Calculations on Nb substituting for Ti in Ti2VMo2 [R-3m] (1 in 14) with DFT-r2SCAN yield a substitution energy of 0.0 eV.

With DFT-r2SCAN, we obtain for vanadium-site Ti (site 6 of 6) in MgV$_{2}$O$_{4}$ [P3m1] (1 in every 12 substituted) a substitution energy of -1.7 eV.

With DFT-PBEsol, we obtain for N-site As (site 5 of 6) in BaN$_{6}$ [P2$_{1}$/m] (1 in every 48 substituted) (remark: doubtful: two programs disagree under PBEsol) a substitution energy of 3.4 eV.

With r2SCAN+rVV10, we obtain for Pd-site Cu (site 2 of 4) in Pd$_{9}$AgSn$_{2}$ [P4/mmm] (1 in every 18 substituted) a substitution energy of 0.2 eV.

Calculations on Sn-site Sb in Rh$_{4}$Zn$_{2}$SnSi [P4/mmm] (1 in every 4 substituted) with DFT-HSE06 yield a substitution energy of 0.4 eV.

With GAM, we obtain for Al-site Zn (next to 8 Al, 1 Mo, 1 Ti and 2 W) in TiWMoAl$_{9}$ [Fmm2] (1 in every 27 substituted) (remark: doubtful: it includes the strain energy of another functional's geometry) a substitution energy of 0.1 eV.

With r2SCAN+SOC, we obtain for Zn-site Li in CaZnHf$_{2}$N$_{4}$ [Cmcm] (1 in every 4 substituted) a substitution energy of -0.2 eV.

With DFT-HSE06, we obtain for Bi substituting for Te in AgCu2SbTe4 [I-42m] (1 in 20) a substitution energy of 1.2 eV.

Calculations on Se substituting for P (site 2 of 3) in In3Ga4P3As4 [Cm] (1 in 9) with r2SCAN+D4+SOC (remark: doubtful) yield a substitution energy of 0.2 eV.

With r2SCAN+rVV10, we obtain for Pb substituting for In in In2GeSiO7 [Cm] (1 in 6) (remark: doubtful: it includes the strain energy of another functional's geometry) a substitution energy of 2.5 eV.

Calculations on Hg substituting for Cd in Cd2Zn2SSe3 [Amm2] (1 in 8) with DFT-r2SCAN yield a substitution energy of 1.1 eV.

Calculations on Be substituting for Si in Hf5Si3 [P63/mcm] (1 in 12) with optPBE-vdW yield a substitution energy of 1.6 eV.